Computed values

Within rev-vdW-DF2, a sheet of BN in Fmm2 (4 layers) is found to have an ionization energy of 5.86 eV. Within DFT (PBE), ordered AlP0.5As0.5 (11-20) in P3m1 (15.7 Å film) is found to have a calculated E_gap of 1.57 eV. ordered Hf0.75Zr0.25N in Imm2 was studied in PET-OMat-S (machine-learned potential), where its modulus of rigidity (Hill average) equals 143.5 GPa, its VRH Young's modulus equals 358.4 GPa, its ν (Hill average) equals 0.249, its longitudinal wave velocity of the polycrystalline aggregate equals 5.985 km s⁻¹, its polycrystalline shear wave velocity equals 3.461 km s⁻¹ and its Debye temperature (elastic) equals 502.0 K. Within HSE06 hybrid DFT, a two-dimensional crystal of FeMgClI2Br is found to have a highest spin moment of any atom of 3.608 μ_B. Within DFT (PBE), rocksalt tantalum(IV) carbide (110) (7.9 Å film) is found to have an E_surf of 3.26 J/m2. Measurements on TaC (phase not stated) find a mean surface energy of 1.29 J/m² (1373 K). The (100) surface of GaAl2 in C2/m (21.1 Å film) was studied in DFT (PBE) (remark: doubtful: it includes the strain energy of another functional's geometry), where its E_surf equals 0.61 J/m2. Within r2SCAN+D4, Cu2SrSb2 (100) in P4/nmm (9.0 Å film) is found to have a work function of 4.08 eV. CaSrSbI in P4/mmm was studied in DFT (PBEsol), where its unit-cell parameter a equals 4.668 angstrom, its c-axis lattice parameter equals 6.326 angstrom, its ρ equals 4.533 g/cm3, its avg. NN distance rNN equals 3.163 angstrom and its closest atom–atom distance equals 3.163 angstrom. A neutral S-on-Cd antisite in alpha-CdSO4 in Pmn21 (24-atom cell) was studied in r2SCAN+D3(BJ), where its cell spin magnetic moment equals 2 μ_B and its highest spin moment of any atom equals 0.503 μ_B. Within HSE06 hybrid DFT, GeSc2SeTe3 (010) in Imm2 (8.7 Å film) is found to have a calculated smallest direct gap of 1.233 eV. A (100) film of AlSb (about 14 Å thick) was studied in PW91, where its work function equals 4.11 eV. Within r2SCAN meta-GGA, neutral H at an interstitial site in MnRb2S2 in Ibam (30-atom cell) (remark: not the ground state) is found to have a largest host-atom relaxation distance of 0.456 angstrom. Within DFT (PBEsol), HfZrC2 in P4/mmm is found to have a density of states within about 0.4 eV of the Fermi energy of 0.156 states/eV per atom and a ΔE_mix vs. Fm-3m ZrC and Fm-3m HfC of 4.454 meV per atom. Within r2SCAN meta-GGA, a neutral missing Si atom (next to 4 Si and 4 Zr) in ZrSi2 (zirconium disilicide) in Cmcm (54-atom cell, Si-rich) is found to have a defect formation energy of 1.37 eV. Bi2Ca (001) in Cmcm (9.1 Å film) was studied in AM05, where its work function equals 3.28 eV. Within r2SCAN meta-GGA, hexagonal zinc monoselenide (10-10) (10.4 Å film) is found to have an E_surf of 0.38 J/m2. Experimentally, ZnSe (F-43m) has a surface energy of 0.6 J/m² ((110) face, fracture energy, fracture experiments). Within HSE06 hybrid DFT, rutile-type zirconium(IV) oxide is found to have a calculated E_gap of 5.29 eV. In the lab, ZrO2 (phase not stated) shows a band gap of 5.8 eV (gate oxide). Within r2SCAN meta-GGA, TaLaBa2O6 (010) in C2/m (12.1 Å film) (remark: doubtful: it includes the strain energy of another functional's geometry) is found to have an E_surf of 1.16 J/m2. Pt2Pd2SiGe3 in I4mm was studied in DFT-LDA, where its density of states within about 0.4 eV of the Fermi energy equals 0.221 states/eV per atom. S on the Te site (site 3 of 3) in tsumoite (bismuth monotelluride) (1 in 18) was studied in rVV10, where its unit-cell parameter a equals 4.508 angstrom, its c-axis lattice parameter equals 24.35 angstrom, its average distance from the dopant site to its 3 nearest neighbors equals 2.846 angstrom and its volume change per atom equals -1.097 %. Within DFT (PBEsol), tetragonal barium iron arsenide (100) in I4/mmm (11.7 Å film) (remark: doubtful) is found to have an avg. NN distance rNN of 2.473 angstrom, a film thickness measured between the outermost atomic centers of 9.962 angstrom and a closest atom–atom distance of 2.225 angstrom. Within PBE0@PBE, the (010) surface of In3Al2GaP3As3 in Cm (12.3 Å film) is found to have a calculated smallest direct gap of 2.680 eV. A neutral missing Ge atom (site 1 of 2) in SnGe2SiO8 in Cmm2 (24-atom cell, from the pure elements) was studied in TPSS (remark: doubtful: it includes the strain energy of another functional's geometry), where its defect formation energy equals 10.43 eV. N substituting for O (next to 3 In and 1 Zn) in CdZnIn4O8 in F-43m (12.5% N) was studied in r2SCAN meta-GGA (remark: doubtful), where its highest spin moment of any atom equals 0.506 μ_B. Within AM05, a neutral missing Sb atom in CuAl2-type chromium diantimonide (24-atom cell) is found to have a density of states within about 0.4 eV of the Fermi energy of 0.734 states/eV per atom, a near-EF spin polarization of 14.31 %, a cell spin magnetic moment of 16.6 μ_B and a highest spin moment of any atom of 2.413 μ_B. A neutral missing Ru atom in Al2Ru in I4/mmm (27-atom cell) was studied in r2SCAN meta-GGA, where its average outward displacement of the defect's nearest neighbors equals -0.025 angstrom and its largest host-atom relaxation distance equals 0.073 angstrom. A two-dimensional crystal of ZrSe3 (zirconium triselenide) in P21/m (1 layer) was studied in optB86b-vdW, where its electron affinity χ equals 5.08 eV. O on the C site in Si2CGe in Pmm2 (1 in 8) was studied in r2SCAN meta-GGA, where its substitution energy equals -3.36 eV. Within r2SCAN meta-GGA, Ti on the Hf site (site 2 of 2) in ZrHf2Se3Te3 in P3m1 (1 in 8) (remark: doubtful: it includes the strain energy of another functional's geometry) is found to have a substitution energy of 0.75 eV. Within r2SCAN+rVV10, a neutral missing C atom (site 1 of 3) in Si6C5Ge in Pmm2 (48-atom cell, from the pure elements) is found to have a defect formation energy of 3.72 eV. Nb2TiTaO8 in Pmmm was studied in DFT (PBEsol), where its density of states within about 0.4 eV of the Fermi energy equals 0.512 states/eV per atom, its near-EF spin polarization equals 2.57 % and its highest spin moment of any atom equals 0.054 μ_B. Y3NbO7 in Cmcm was studied in SevenNet-0 (machine-learned potential), where its modulus of rigidity (Hill average) equals 69.71 GPa, its VRH Young's modulus equals 178.1 GPa and its highest Γ-point phonon frequency of the simulation cell equals 846.8 cm^-1. As measured, Y3NbO7 (Fm-3m) has a Young's modulus of 236 GPa.